Simulation summary

barium calcium titanium selenide (BaCaTiSe4) [No. 125] by DFT (r2SCAN) (remark: without LO-TO splitting) -> highest optical phonon frequency at Γ 363 cm⁻¹
platinum boride (Pt2B) [No. 58] by DFT (r2SCAN) (remark: without LO-TO splitting) -> highest optical phonon frequency at Γ 586 cm⁻¹